Computed values

Crystal, Space group, Case, Theory, Remark, Result
B-Nb2O5, C2/c, interstitial N, DD-RSH-CAM, a lower state may be missing; this method missed its lab check, (-/0) charge transition level above the VBM 3.71 eV; (-/0) charge transition level below the CBM 1.11 eV; (3-/-) charge transition level above the VBM 4.45 eV; (3-/-) charge transition level below the CBM 0.37 eV
ordered Hf₀.₅Zr₀.₅O₂, No. 7, "V(O)–Ga(Hf), O site, 2 Hf + 1 Zr neighbours at a mean 2.11 Å, net moment 1 μB at charge 0 and 0 μB at charge -1", HSE, one charge is never the lowest (negative U), (-/0) charge transition level above the VBM 3.34 eV; (-/0) charge transition level below the CBM 2.28 eV
tetragonal ordered In₀.₅Al₀.₅P, No. 115, Nᵢ defect, DD-RSH-CAM, a lower state may be missing; this method missed its lab check, (0/+) charge transition level above the VBM 0.52 eV; (0/+) charge transition level below the CBM 1.85 eV; (-/0) charge transition level above the VBM 1.10 eV; (-/0) charge transition level below the CBM 1.28 eV
periclase (magnesia), -, "Pt(Mg) defect, total spin moment of 2 μB in the 0 charge state and 1 μB in the -1 charge state", HSE, -, (-/0) charge transition level above the VBM 4.80 eV; (-/0) charge transition level below the CBM 1.74 eV
4H-silicon carbide, -, "V(C)–P(Si), kk configuration on the C and Si sublattices, M = 1 μ_B (q = +2) and 0 μ_B (q = +1), metastable structure at q = +1", HSE, -, (+/2+) charge transition level above the VBM 0.95 eV; (+/2+) charge transition level below the CBM 2.19 eV
additional Fe atom in F-doped silica glass (SiOF) with 7% F, -, "cell average, taking the minimum-energy configuration from each cell", HSE06 on r2SCAN geometries, not checked against measurements; the glass is a bond-switching model; inside a band, (2+/3+) charge transition level above the VBM -1.10 eV
single As atom adsorbed on a suspended 2H-WS₂ monolayer, -, -, HSE, a charge is only barely stable; such values missed their lab check, (-/0) charge transition level above the VBM 2.36 eV; (-/0) charge transition level below the CBM 0.00 eV; (0/-1) charge transition level relative to the vacuum level -3.75 eV
sinoite (disilicon dinitride oxide), -, "O(N)–N(O), most favourable atomic arrangement for each defect charge", DD-r2SCAN, not checked against measurements, "(2-/0) charge transition level above the VBM 6.07 eV; pressure derivative of the (0/-2) level position above the valence-band maximum 8 meV/GPa; pressure dependence of the (0/-2) level depth below EC, d(EC − ET)/dP 55 meV/GPa"